Calculated properties

[HSE06 ΔSCF on r2SCAN geometries] a-InZnO (In:Zn = 1:1), O atom (of a hydroxyl; neighbours Zn at 1.96 Å (which has 4 O), Zn at 2.03 Å (5 O), Zn at 2.04 Å (4 O); H at 1.031 Å; 1.03 Å from the defect) at interstitial H (charge -1; as a hydroxyl; nearest metals Zn at 2.5 Å, Zn at 2.6 Å, Zn at 2.7 Å, In at 2.8 Å and Zn at 3.0 Å) (remark: a learned potential made the glass; it may ionize in a larger cell; metals trap two of the electrons, and in HSE06 such forms are almost never as stable as charge +1; includes a lasting rearrangement of the glass; without the cell's charged background, about 0.2 eV higher per unit of positive charge): O 1s core-level shift (CLS) from the mean O binding energy in the pristine film = 0.86 eV
[r2SCAN+rVV10] initially bare bixbyite In₂O₃(111) surface at an adsorbed HCl coverage of 1.7 nm⁻², 1.78 nm² supercell: average Bader charge, before surface modification, on surface O atoms that receive 1 added H = -1.24 e, mean net atomic charge (Bader) after modification, surface O with 1 added H neighbours = -1.26 e, average backbond length to In before the modification for surface O bound to 1 of the added H (intact backbonds only) = 2.138 Å, average length of the unbroken O–In back bonds after surface modification, for surface O atoms with 1 added H attached = 2.319 Å
[harmonic transition-state theory on optB88-vdW//rev-vdW-DF2] Ni(CO)₂* dissociation into Ni(CO)* and CO* on the Al/Ni-terminated NiAl(110) surface (remark: the same calculation in rev-vdW-DF2 missed its lab check on barriers): 200 °C forward rate constant, log10(k/s⁻¹) = 7.5, 300 °C forward rate constant, log10(k/s⁻¹) = 8.4, 400 °C forward rate constant, log10(k/s⁻¹) = 9.1, log10(k_rev/s⁻¹) at 300 °C, per site at unit coverages = 11.3
[ωB97M-V//ωB97X-D3(BJ)] gas-phase ion-pair formation e⁻ + GaMe2(StBu) → GaMe2⁺ + StBu⁻ + e⁻ (remark: not checked against measurements): thermodynamic threshold (T = 0 K) = 7.45 eV